Relaxed structures from a DFT study of these cases:
- a 2-atom Mn cluster on β-Si3N4(10-10) with 4.5 NH2 and 4.5 NH per nm²
- a single Mn adatom on β-Si3N4(10-10) with 4.5 NH2 and 4.5 NH per nm²
- a 3-atom Mn cluster on β-Si3N4(10-10) with 4.5 NH2 and 4.5 NH per nm²
- a 4-atom Mn cluster on β-Si3N4(10-10) with 4.5 NH2 and 4.5 NH per nm²
- a 5-atom Mn cluster on β-Si3N4(10-10) with 4.5 NH2 and 4.5 NH per nm²
- a 6-atom Mn cluster on β-Si3N4(10-10) with 4.5 NH2 and 4.5 NH per nm²

They can include metastable forms and reference structures, such as a clean host or a free molecule. Learned potentials proposed many of the starting structures, and made any amorphous part.

A slab (H30Mn2N54Si36), relaxed in r2SCAN+rVV10 with the first 48 atoms held:
122
Lattice="11.5584 0 0 -1.5723 11.451 0 0 0 27.6" pbc="T T F"
H 10.956 0.417 2
H 8.768 2.326 2
H 6.58 4.234 2
H 4.391 6.142 2
H 2.203 8.051 2
H 0.014 9.96 2
H 4.838 0.961 3.159
H 2.649 2.87 3.159
H 0.461 4.778 3.159
H 9.831 6.686 3.159
H 7.642 8.595 3.159
H 5.454 10.504 3.159
Si 10.872 0.317 3.477
Si 8.683 2.225 3.477
Si 6.495 4.134 3.477
Si 4.306 6.042 3.477
Si 2.118 7.951 3.477
Si -0.071 9.859 3.477
N 5.232 0.477 3.956
N 9.247 0.663 3.975
N 3.044 2.386 3.956
N 7.058 2.571 3.975
N 0.855 4.294 3.956
N 4.87 4.48 3.975
N 10.225 6.203 3.956
N 2.681 6.388 3.975
N 8.037 8.111 3.956
N 0.493 8.297 3.975
N 5.848 10.02 3.956
N 9.863 10.205 3.975
N 0.355 1.511 4.179
N 9.725 3.42 4.179
N 7.536 5.328 4.179
N 5.348 7.237 4.179
N 3.159 9.145 4.179
N 0.971 11.054 4.179
Si 1.998 1.186 4.629
Si -0.19 3.095 4.629
Si 9.18 5.004 4.629
Si 6.991 6.912 4.629
Si 4.803 8.82 4.629
Si 2.614 10.729 4.629
Si 6.138 1.516 4.997
Si 3.95 3.425 4.997
Si 1.761 5.333 4.997
Si -0.427 7.242 4.997
Si 8.943 9.15 4.997
Si 6.754 11.059 4.997
N 7.25 0.594 5.94
N 5.065 2.506 5.945
N 0.688 6.328 5.948
N 10.057 8.234 5.946
N 7.866 10.144 5.944
N 2.883 4.42 5.951
N 2.104 1.264 6.352
N -0.075 3.177 6.357
N 9.311 5.094 6.358
N 7.117 7.001 6.361
N 4.929 8.912 6.358
N 2.737 10.825 6.355
Si 3.239 0.364 7.308
Si 1.053 2.262 7.311
Si 10.431 4.176 7.312
Si 8.25 6.091 7.306
Si 6.062 8.013 7.307
Si 3.862 9.914 7.305
Si 7.385 0.731 7.659
Si 5.186 2.632 7.669
Si 3.001 4.539 7.681
Si 0.813 6.462 7.673
Si 10.186 8.38 7.673
Si 8.002 10.289 7.669
N 9.019 0.417 8.139
N 6.831 2.308 8.119
N 2.457 6.131 8.143
N 9.634 9.958 8.134
N 4.656 4.221 8.158
N 0.265 8.041 8.152
N 4.144 1.438 8.277
N 1.953 3.343 8.284
N -0.231 5.256 8.304
N 9.144 7.165 8.306
N 6.971 9.071 8.302
N 4.783 10.972 8.277
N 0.16 1.238 8.389
N 9.532 3.151 8.392
N 7.353 5.046 8.368
N 5.159 6.973 8.38
N 2.968 8.877 8.375
N 0.774 10.782 8.373
Si 7.891 3.464 8.818
Si 5.72 5.404 8.812
Si 3.52 7.303 8.813
Si 1.331 9.216 8.849
Si 10.092 1.568 8.857
Si -0.853 11.11 8.866
H 9.493 6.728 9.149
H 7.318 8.639 9.148
H 0.065 4.86 9.188
H 4.889 10.713 9.246
H 3.978 1.406 9.282
H 2.081 3.088 9.264
N 7.643 3.261 10.525
N 10.044 1.292 10.556
N 5.64 5.342 10.581
N 3.418 7.109 10.572
N 1.304 8.961 10.564
N -0.907 10.797 10.558
H 7.149 2.438 10.838
H 2.511 7.528 10.843
H 6.249 4.566 10.875
H 0.36 9.076 10.925
H 9.733 10.974 10.949
H 9.155 1.33 11.027
H 6.07 6.184 10.964
H 4.116 7.695 11.031
H 10.758 1.741 11.117
H 1.871 9.641 11.064
H -0.233 11.34 11.096
H 8.368 3.519 11.179
Mn 3.696 5.191 11.553
Mn 2.989 2.608 11.97

A slab (H30Mn2N54Si36, net moment 10 μB), relaxed in r2SCAN+rVV10 with the first 48 atoms held:
122
Lattice="11.5584 0 0 -1.5723 11.451 0 0 0 27.6" pbc="T T F"
H 10.956 0.417 2
H 8.768 2.326 2
H 6.58 4.234 2
H 4.391 6.142 2
H 2.203 8.051 2
H 0.014 9.96 2
H 4.838 0.961 3.159
H 2.649 2.87 3.159
H 0.461 4.778 3.159
H 9.831 6.686 3.159
H 7.642 8.595 3.159
H 5.454 10.504 3.159
Si 10.872 0.317 3.477
Si 8.683 2.225 3.477
Si 6.495 4.134 3.477
Si 4.306 6.042 3.477
Si 2.118 7.951 3.477
Si -0.071 9.859 3.477
N 5.232 0.477 3.956
N 9.247 0.663 3.975
N 3.044 2.386 3.956
N 7.058 2.571 3.975
N 0.855 4.294 3.956
N 4.87 4.48 3.975
N 10.225 6.203 3.956
N 2.681 6.388 3.975
N 8.037 8.111 3.956
N 0.493 8.297 3.975
N 5.848 10.02 3.956
N 9.863 10.205 3.975
N 0.355 1.511 4.179
N 9.725 3.42 4.179
N 7.536 5.328 4.179
N 5.348 7.237 4.179
N 3.159 9.145 4.179
N 0.971 11.054 4.179
Si 1.998 1.186 4.629
Si -0.19 3.095 4.629
Si 9.18 5.004 4.629
Si 6.991 6.912 4.629
Si 4.803 8.82 4.629
Si 2.614 10.729 4.629
Si 6.138 1.516 4.997
Si 3.95 3.425 4.997
Si 1.761 5.333 4.997
Si -0.427 7.242 4.997
Si 8.943 9.15 4.997
Si 6.754 11.059 4.997
N 7.252 0.592 5.947
N 5.062 2.503 5.95
N 2.872 4.41 5.947
N 0.689 6.33 5.939
N 10.066 8.234 5.939
N 7.869 10.133 5.944
N 2.102 1.266 6.353
N -0.071 3.188 6.357
N 9.322 5.132 6.368
N 7.108 7.017 6.363
N 4.904 8.911 6.358
N 2.714 10.809 6.356
Si 3.223 0.347 7.309
Si 1.041 2.251 7.31
Si 10.407 4.159 7.304
Si 8.22 6.079 7.311
Si 6.021 7.989 7.312
Si 3.837 9.893 7.313
Si 7.371 0.732 7.675
Si 5.182 2.641 7.679
Si 3 4.545 7.673
Si 0.824 6.471 7.656
Si 10.189 8.388 7.655
Si 7.988 10.282 7.667
N 9.007 0.395 8.144
N 2.441 6.126 8.124
N 0.251 8.033 8.14
N 9.625 9.946 8.129
N 6.816 2.304 8.152
N 4.628 4.219 8.159
N 4.137 1.425 8.28
N 9.513 3.121 8.345
N 1.926 3.354 8.289
N -0.249 5.259 8.328
N 9.136 7.166 8.348
N 6.98 9.03 8.305
N 4.776 10.948 8.288
N 0.151 1.222 8.375
N 7.329 5.041 8.358
N 5.135 6.959 8.382
N 2.954 8.863 8.395
N 0.764 10.768 8.383
Si 10.082 1.555 8.867
Si 7.893 3.464 8.864
Si 5.706 5.382 8.872
Si 3.504 7.277 8.866
H 8.427 7.689 8.873
Si 1.327 9.198 8.88
Si -0.864 11.1 8.867
H 0.302 4.699 8.984
H 6.545 9.262 9.188
H 4.478 11.045 9.248
H 3.999 1.372 9.279
H 2.002 3.127 9.274
Mn 10.262 6.202 10.108
N 3.426 6.932 10.545
N 10.03 1.278 10.56
N 7.876 3.197 10.557
N 5.703 5.121 10.567
N 1.278 8.919 10.563
N -0.932 10.806 10.557
H 9.127 1.541 10.947
H 2.482 6.941 10.922
H 6.974 3.391 10.979
H 8.595 3.745 11.04
H 4.82 5.357 11.007
H 0.383 9.069 11.013
H 9.716 11.021 10.951
H 10.74 1.788 11.081
H 6.47 5.54 11.079
H 2.028 9.283 11.131
H -0.228 11.278 11.111
H 4.039 7.455 11.158
Mn -0.052 4.63 11.803

A slab (H30Mn2N54Si36), relaxed in PBEsol with the first 48 atoms held:
122
Lattice="11.5584 0 0 -1.5723 11.451 0 0 0 27.6" pbc="T T F"
H 10.956 0.417 2
H 8.768 2.326 2
H 6.58 4.234 2
H 4.391 6.142 2
H 2.203 8.051 2
H 0.014 9.96 2
H 4.838 0.961 3.159
H 2.649 2.87 3.159
H 0.461 4.778 3.159
H 9.831 6.686 3.159
H 7.642 8.595 3.159
H 5.454 10.504 3.159
Si 10.872 0.317 3.477
Si 8.683 2.225 3.477
Si 6.495 4.134 3.477
Si 4.306 6.042 3.477
Si 2.118 7.951 3.477
Si -0.071 9.859 3.477
N 5.232 0.477 3.956
N 9.247 0.663 3.975
N 3.044 2.386 3.956
N 7.058 2.571 3.975
N 0.855 4.294 3.956
N 4.87 4.48 3.975
N 10.225 6.203 3.956
N 2.681 6.388 3.975
N 8.037 8.111 3.956
N 0.493 8.297 3.975
N 5.848 10.02 3.956
N 9.863 10.205 3.975
N 0.355 1.511 4.179
N 9.725 3.42 4.179
N 7.536 5.328 4.179
N 5.348 7.237 4.179
N 3.159 9.145 4.179
N 0.971 11.054 4.179
Si 1.998 1.186 4.629
Si -0.19 3.095 4.629
Si 9.18 5.004 4.629
Si 6.991 6.912 4.629
Si 4.803 8.82 4.629
Si 2.614 10.729 4.629
Si 6.138 1.516 4.997
Si 3.95 3.425 4.997
Si 1.761 5.333 4.997
Si -0.427 7.242 4.997
Si 8.943 9.15 4.997
Si 6.754 11.059 4.997
N 7.255 0.601 5.946
N 5.068 2.505 5.949
N 2.882 4.419 5.957
N 0.687 6.329 5.953
N 10.061 8.239 5.953
N 7.871 10.149 5.951
N 2.106 1.264 6.357
N -0.076 3.177 6.363
N 9.312 5.096 6.367
N 7.12 7.003 6.37
N 4.931 8.911 6.366
N 2.748 10.834 6.366
Si 3.249 0.375 7.323
Si 1.061 2.27 7.322
Si 10.439 4.183 7.326
Si 8.257 6.099 7.322
Si 6.068 8.019 7.323
Si 3.873 9.921 7.322
Si 7.393 0.736 7.67
Si 5.193 2.642 7.675
Si 3.006 4.545 7.695
Si 0.818 6.469 7.681
Si 10.193 8.386 7.684
Si 8.007 10.292 7.683
N 6.841 2.316 8.129
N 2.463 6.143 8.145
N 9.026 0.422 8.163
N 4.668 4.231 8.155
N 0.273 8.052 8.165
N 9.642 9.964 8.156
N 4.154 1.447 8.304
N 1.952 3.353 8.306
N -0.234 5.269 8.336
N 9.152 7.17 8.341
N 6.986 9.065 8.339
N 4.806 10.966 8.307
N 0.171 1.247 8.413
N 9.543 3.161 8.424
N 7.364 5.06 8.407
N 5.17 6.985 8.416
N 2.982 8.887 8.408
N 0.788 10.795 8.403
Si 7.896 3.471 8.845
Si 5.72 5.409 8.844
Si 3.526 7.304 8.845
Si 10.101 1.575 8.888
Si 1.343 9.222 8.877
Si -0.843 11.12 8.893
H 9.614 6.651 9.094
H 7.471 8.532 9.069
H 0.128 4.825 9.183
H 5.09 10.568 9.2
H 3.902 1.495 9.297
H 2.046 3.124 9.316
N 10.061 1.293 10.597
N 7.618 3.267 10.56
N 5.606 5.303 10.616
N 3.398 7.083 10.605
N 1.304 8.957 10.599
N -0.894 10.817 10.599
H 7.166 2.401 10.85
H 6.228 4.505 10.89
H 2.475 7.513 10.873
H 0.353 9.155 10.952
H 9.729 11.039 10.965
H 9.157 1.347 11.062
H 10.764 1.807 11.139
H 6.023 6.138 11.055
H 4.106 7.641 11.107
H 1.923 9.611 11.093
H -0.23 11.414 11.112
H 8.341 3.538 11.226
Mn 3.669 5.15 11.414
Mn 2.478 3.051 11.877

A slab (H30Mn2N54Si36), relaxed in rev-vdW-DF2 with the first 48 atoms held:
122
Lattice="11.5584 0 0 -1.5723 11.451 0 0 0 27.6" pbc="T T F"
H 10.956 0.417 2
H 8.768 2.326 2
H 6.58 4.234 2
H 4.391 6.142 2
H 2.203 8.051 2
H 0.014 9.96 2
H 4.838 0.961 3.159
H 2.649 2.87 3.159
H 0.461 4.778 3.159
H 9.831 6.686 3.159
H 7.642 8.595 3.159
H 5.454 10.504 3.159
Si 10.872 0.317 3.477
Si 8.683 2.225 3.477
Si 6.495 4.134 3.477
Si 4.306 6.042 3.477
Si 2.118 7.951 3.477
Si -0.071 9.859 3.477
N 5.232 0.477 3.956
N 9.247 0.663 3.975
N 3.044 2.386 3.956
N 7.058 2.571 3.975
N 0.855 4.294 3.956
N 4.87 4.48 3.975
N 10.225 6.203 3.956
N 2.681 6.388 3.975
N 8.037 8.111 3.956
N 0.493 8.297 3.975
N 5.848 10.02 3.956
N 9.863 10.205 3.975
N 0.355 1.511 4.179
N 9.725 3.42 4.179
N 7.536 5.328 4.179
N 5.348 7.237 4.179
N 3.159 9.145 4.179
N 0.971 11.054 4.179
Si 1.998 1.186 4.629
Si -0.19 3.095 4.629
Si 9.18 5.004 4.629
Si 6.991 6.912 4.629
Si 4.803 8.82 4.629
Si 2.614 10.729 4.629
Si 6.138 1.516 4.997
Si 3.95 3.425 4.997
Si 1.761 5.333 4.997
Si -0.427 7.242 4.997
Si 8.943 9.15 4.997
Si 6.754 11.059 4.997
N 7.253 0.597 5.951
N 5.065 2.504 5.953
N 2.882 4.419 5.961
N 0.688 6.329 5.956
N 10.059 8.237 5.957
N 7.869 10.146 5.955
N 2.107 1.269 6.363
N -0.076 3.178 6.367
N 9.309 5.093 6.369
N 7.116 7 6.372
N 4.927 8.912 6.369
N 2.738 10.827 6.367
Si 3.25 0.377 7.331
Si 1.063 2.276 7.333
Si 10.442 4.189 7.335
Si 8.26 6.103 7.33
Si 6.072 8.024 7.33
Si 3.872 9.924 7.329
Si 7.401 0.748 7.677
Si 5.204 2.653 7.682
Si 3.018 4.56 7.7
Si 0.829 6.481 7.687
Si 10.202 8.396 7.689
Si 8.018 10.305 7.686
N 6.854 2.332 8.134
N 2.479 6.162 8.147
N 9.042 0.441 8.155
N 4.682 4.247 8.164
N 0.287 8.068 8.166
N 9.658 9.982 8.151
N 4.158 1.458 8.305
N 1.966 3.361 8.31
N -0.217 5.275 8.33
N 9.157 7.183 8.332
N 6.983 9.088 8.326
N 4.795 10.99 8.305
N 7.376 5.074 8.434
N 5.183 7.001 8.443
N 2.993 8.904 8.442
N 0.801 10.812 8.439
N 0.184 1.267 8.451
N 9.556 3.178 8.454
Si 10.107 1.587 8.909
Si 7.906 3.482 8.872
Si 5.733 5.423 8.868
Si 3.536 7.318 8.87
Si 1.348 9.232 8.902
Si -0.837 11.129 8.915
H 0.053 4.896 9.239
H 9.485 6.756 9.199
H 7.295 8.674 9.204
H 3.986 1.431 9.316
H 2.052 3.133 9.311
H 4.902 10.722 9.282
N 10.038 1.285 10.617
N 7.627 3.255 10.582
N 5.608 5.321 10.645
N 3.405 7.076 10.631
N 1.295 8.947 10.623
N -0.911 10.801 10.617
H 7.132 2.416 10.879
H 6.218 4.535 10.944
H 2.485 7.486 10.906
H 0.343 9.087 10.981
H 9.713 10.991 10.99
H 9.125 1.303 11.063
H 6.003 6.166 11.083
H 4.108 7.631 11.144
H 1.893 9.596 11.148
H 10.719 1.785 11.196
H -0.247 11.359 11.168
H 8.338 3.524 11.259
Mn 3.622 5.099 11.428
Mn 2.724 2.788 11.983

A slab (H30Mn2N54Si36, net moment 10 μB), relaxed in PBEsol with the first 48 atoms held:
122
Lattice="11.5584 0 0 -1.5723 11.451 0 0 0 27.6" pbc="T T F"
H 10.956 0.417 2
H 8.768 2.326 2
H 6.58 4.234 2
H 4.391 6.142 2
H 2.203 8.051 2
H 0.014 9.96 2
H 4.838 0.961 3.159
H 2.649 2.87 3.159
H 0.461 4.778 3.159
H 9.831 6.686 3.159
H 7.642 8.595 3.159
H 5.454 10.504 3.159
Si 10.872 0.317 3.477
Si 8.683 2.225 3.477
Si 6.495 4.134 3.477
Si 4.306 6.042 3.477
Si 2.118 7.951 3.477
Si -0.071 9.859 3.477
N 5.232 0.477 3.956
N 9.247 0.663 3.975
N 3.044 2.386 3.956
N 7.058 2.571 3.975
N 0.855 4.294 3.956
N 4.87 4.48 3.975
N 10.225 6.203 3.956
N 2.681 6.388 3.975
N 8.037 8.111 3.956
N 0.493 8.297 3.975
N 5.848 10.02 3.956
N 9.863 10.205 3.975
N 0.355 1.511 4.179
N 9.725 3.42 4.179
N 7.536 5.328 4.179
N 5.348 7.237 4.179
N 3.159 9.145 4.179
N 0.971 11.054 4.179
Si 1.998 1.186 4.629
Si -0.19 3.095 4.629
Si 9.18 5.004 4.629
Si 6.991 6.912 4.629
Si 4.803 8.82 4.629
Si 2.614 10.729 4.629
Si 6.138 1.516 4.997
Si 3.95 3.425 4.997
Si 1.761 5.333 4.997
Si -0.427 7.242 4.997
Si 8.943 9.15 4.997
Si 6.754 11.059 4.997
N 0.694 6.333 5.943
N 10.066 8.236 5.946
N 7.254 0.595 5.956
N 5.065 2.506 5.957
N 2.874 4.412 5.955
N 7.871 10.136 5.953
N 2.11 1.27 6.359
N -0.063 3.193 6.361
N 9.327 5.138 6.371
N 7.11 7.022 6.368
N 4.906 8.911 6.364
N 2.716 10.807 6.362
Si 3.233 0.354 7.322
Si 1.052 2.26 7.323
Si 10.416 4.169 7.311
Si 8.229 6.09 7.321
Si 6.03 7.998 7.325
Si 3.844 9.9 7.326
Si 7.382 0.743 7.69
Si 5.193 2.651 7.692
Si 3.009 4.556 7.685
Si 0.833 6.483 7.663
Si 10.199 8.396 7.667
Si 8.001 10.292 7.682
N 2.453 6.139 8.139
N 0.267 8.048 8.14
N 9.64 9.957 8.149
N 9.019 0.406 8.168
N 6.826 2.317 8.176
N 4.638 4.231 8.173
N 4.138 1.44 8.299
N 1.92 3.375 8.316
N -0.23 5.26 8.349
N 7.001 9.027 8.329
N 4.788 10.954 8.306
N 0.165 1.235 8.399
N 9.525 3.134 8.364
N 7.337 5.055 8.378
N 5.149 6.976 8.416
N 9.151 7.167 8.372
N 2.97 8.88 8.436
N 0.783 10.783 8.42
Si 10.096 1.57 8.898
Si 7.906 3.48 8.894
H 0.387 4.647 8.92
Si 5.715 5.392 8.899
Si 3.513 7.287 8.899
H 8.427 7.705 8.891
Si 1.334 9.204 8.91
Si -0.851 11.113 8.901
H 6.561 9.258 9.222
H 4.067 1.323 9.309
H 2.028 3.113 9.301
H 4.537 10.999 9.292
Mn 10.219 6.094 10.062
N 10.037 1.303 10.601
N 7.899 3.231 10.598
N 5.7 5.123 10.602
N 3.422 6.933 10.585
N 1.239 8.898 10.596
N -0.937 10.832 10.6
H 2.457 6.969 10.941
H 9.118 1.596 10.968
H 6.994 3.49 11.011
H 8.647 3.796 11.046
H 4.792 5.38 11.011
H 0.317 9.116 10.995
H 9.695 11.104 10.963
H 10.748 1.855 11.111
H 6.453 5.596 11.11
H -0.237 11.348 11.141
H 4.022 7.485 11.2
H 1.971 9.305 11.18
Mn -0.085 4.543 11.697

A slab (H30Mn2N54Si36, net moment 10 μB), relaxed in rev-vdW-DF2 with the first 48 atoms held:
122
Lattice="11.5584 0 0 -1.5723 11.451 0 0 0 27.6" pbc="T T F"
H 10.956 0.417 2
H 8.768 2.326 2
H 6.58 4.234 2
H 4.391 6.142 2
H 2.203 8.051 2
H 0.014 9.96 2
H 4.838 0.961 3.159
H 2.649 2.87 3.159
H 0.461 4.778 3.159
H 9.831 6.686 3.159
H 7.642 8.595 3.159
H 5.454 10.504 3.159
Si 10.872 0.317 3.477
Si 8.683 2.225 3.477
Si 6.495 4.134 3.477
Si 4.306 6.042 3.477
Si 2.118 7.951 3.477
Si -0.071 9.859 3.477
N 5.232 0.477 3.956
N 9.247 0.663 3.975
N 3.044 2.386 3.956
N 7.058 2.571 3.975
N 0.855 4.294 3.956
N 4.87 4.48 3.975
N 10.225 6.203 3.956
N 2.681 6.388 3.975
N 8.037 8.111 3.956
N 0.493 8.297 3.975
N 5.848 10.02 3.956
N 9.863 10.205 3.975
N 0.355 1.511 4.179
N 9.725 3.42 4.179
N 7.536 5.328 4.179
N 5.348 7.237 4.179
N 3.159 9.145 4.179
N 0.971 11.054 4.179
Si 1.998 1.186 4.629
Si -0.19 3.095 4.629
Si 9.18 5.004 4.629
Si 6.991 6.912 4.629
Si 4.803 8.82 4.629
Si 2.614 10.729 4.629
Si 6.138 1.516 4.997
Si 3.95 3.425 4.997
Si 1.761 5.333 4.997
Si -0.427 7.242 4.997
Si 8.943 9.15 4.997
Si 6.754 11.059 4.997
N 0.69 6.33 5.948
N 10.066 8.233 5.949
N 7.253 0.594 5.957
N 5.064 2.505 5.96
N 2.874 4.412 5.958
N 7.869 10.134 5.954
N 2.103 1.266 6.364
N -0.071 3.188 6.367
N 9.324 5.133 6.378
N 7.106 7.018 6.374
N 4.903 8.91 6.369
N 2.713 10.808 6.367
Si 3.231 0.355 7.332
Si 1.049 2.259 7.332
Si 10.417 4.17 7.327
Si 8.229 6.09 7.333
Si 6.029 7.999 7.334
Si 3.844 9.902 7.336
Si 7.383 0.748 7.692
Si 5.194 2.657 7.696
Si 3.01 4.56 7.691
Si 0.835 6.487 7.67
Si 10.2 8.401 7.673
Si 8.002 10.298 7.684
N 2.455 6.144 8.149
N 0.272 8.057 8.146
N 9.642 9.966 8.148
N 9.024 0.418 8.162
N 6.832 2.325 8.172
N 4.644 4.239 8.178
N 4.149 1.437 8.307
N 1.936 3.366 8.317
N 6.995 9.041 8.333
N 4.791 10.958 8.315
N 0.168 1.242 8.428
N 9.533 3.144 8.402
N 7.342 5.061 8.406
N -0.236 5.273 8.36
N 5.151 6.981 8.435
N 9.148 7.176 8.379
N 0.783 10.792 8.442
N 2.971 8.886 8.452
Si 10.094 1.57 8.919
Si 7.905 3.48 8.913
Si 5.716 5.397 8.922
Si 3.515 7.292 8.917
H 8.432 7.702 8.911
Si 1.335 9.211 8.929
Si -0.852 11.115 8.921
H 0.32 4.698 9.014
H 6.559 9.271 9.227
H 4.008 1.382 9.314
H 2.003 3.139 9.312
H 4.496 11.048 9.286
Mn 10.233 6.17 10.16
N 10.022 1.274 10.619
N 7.871 3.198 10.615
N 5.694 5.111 10.625
N 3.425 6.924 10.603
N 1.254 8.889 10.616
N -0.941 10.801 10.617
H 9.101 1.528 10.997
H 6.953 3.395 11.024
H 4.791 5.339 11.049
H 2.468 6.935 10.97
H 0.34 9.061 11.043
H 9.689 11.017 10.997
H 8.584 3.747 11.119
H 10.727 1.792 11.161
H 6.447 5.558 11.153
H 4.029 7.46 11.229
H 1.994 9.272 11.204
H -0.246 11.29 11.186
Mn -0.007 4.583 11.789

A slab (H30Mn3N54Si36, net moment 15 μB), relaxed in r2SCAN+rVV10 with the first 48 atoms held:
123
Lattice="11.5584 0 0 -1.5723 11.451 0 0 0 27.6" pbc="T T F"
H 10.956 0.417 2
H 8.768 2.326 2
H 6.58 4.234 2
H 4.391 6.142 2
H 2.203 8.051 2
H 0.014 9.96 2
H 4.838 0.961 3.159
H 2.649 2.87 3.159
H 0.461 4.778 3.159
H 9.831 6.686 3.159
H 7.642 8.595 3.159
H 5.454 10.504 3.159
Si 10.872 0.317 3.477
Si 8.683 2.225 3.477
Si 6.495 4.134 3.477
Si 4.306 6.042 3.477
Si 2.118 7.951 3.477
Si -0.071 9.859 3.477
N 5.232 0.477 3.956
N 9.247 0.663 3.975
N 3.044 2.386 3.956
N 7.058 2.571 3.975
N 0.855 4.294 3.956
N 4.87 4.48 3.975
N 10.225 6.203 3.956
N 2.681 6.388 3.975
N 8.037 8.111 3.956
N 0.493 8.297 3.975
N 5.848 10.02 3.956
N 9.863 10.205 3.975
N 0.355 1.511 4.179
N 9.725 3.42 4.179
N 7.536 5.328 4.179
N 5.348 7.237 4.179
N 3.159 9.145 4.179
N 0.971 11.054 4.179
Si 1.998 1.186 4.629
Si -0.19 3.095 4.629
Si 9.18 5.004 4.629
Si 6.991 6.912 4.629
Si 4.803 8.82 4.629
Si 2.614 10.729 4.629
Si 6.138 1.516 4.997
Si 3.95 3.425 4.997
Si 1.761 5.333 4.997
Si -0.427 7.242 4.997
Si 8.943 9.15 4.997
Si 6.754 11.059 4.997
N 7.253 0.6 5.949
N 5.062 2.508 5.944
N 2.871 4.412 5.941
N 0.689 6.327 5.948
N 10.065 8.238 5.951
N 7.872 10.145 5.951
N 2.122 1.276 6.358
N -0.071 3.185 6.355
N 9.288 5.085 6.353
N 7.103 6.99 6.356
N 4.929 8.905 6.356
N 2.738 10.817 6.36
Si 3.258 0.378 7.307
Si 1.056 2.277 7.307
Si 10.418 4.177 7.309
Si 8.229 6.076 7.314
Si 6.052 7.989 7.314
Si 3.873 9.905 7.305
Si 7.382 0.745 7.677
Si 5.198 2.654 7.668
Si 3.006 4.55 7.661
Si 0.813 6.452 7.674
Si 10.184 8.36 7.678
Si 7.992 10.277 7.679
N 6.831 2.325 8.14
N 4.641 4.233 8.126
N 2.454 6.125 8.133
N 9.019 0.407 8.16
N 0.276 8.04 8.168
N 9.639 9.947 8.151
N 4.162 1.44 8.305
N 1.974 3.339 8.281
N -0.227 5.25 8.274
N 9.14 7.158 8.276
N 6.947 9.073 8.295
N 4.762 10.984 8.306
N 0.164 1.243 8.38
N 9.53 3.149 8.381
N 7.341 5.059 8.401
N 5.158 6.966 8.399
N 2.976 8.862 8.368
N 0.785 10.792 8.385
Si 3.519 7.282 8.834
Si 1.347 9.222 8.815
Si -0.855 11.121 8.817
Si 10.086 1.58 8.857
Si 7.9 3.478 8.877
Si 5.707 5.379 8.864
H 4.519 1.002 9.143
H 2.133 3.041 9.232
H 7.133 8.758 9.243
H 5.079 10.569 9.172
H -0.251 5.098 9.277
H 9.199 6.961 9.271
N 3.294 7.105 10.542
N 10.062 1.33 10.571
N 7.849 3.174 10.57
N 5.614 5.054 10.551
N 1.264 9.154 10.585
N -0.95 10.915 10.574
H 9.122 1.456 10.939
H 2.769 6.31 10.877
H 1.89 8.393 10.884
H 9.698 11.313 10.857
H 1.318 0.052 11.03
H 6.931 3.381 10.951
H 4.694 5.01 10.961
H 1.671 10.006 10.967
H 10.643 2.003 11.065
H 8.522 3.725 11.101
H 6.232 5.598 11.152
H 4.058 7.323 11.167
Mn -0.724 8.902 11.492
Mn 10.456 6.116 11.786
Mn 8.276 7.722 11.814
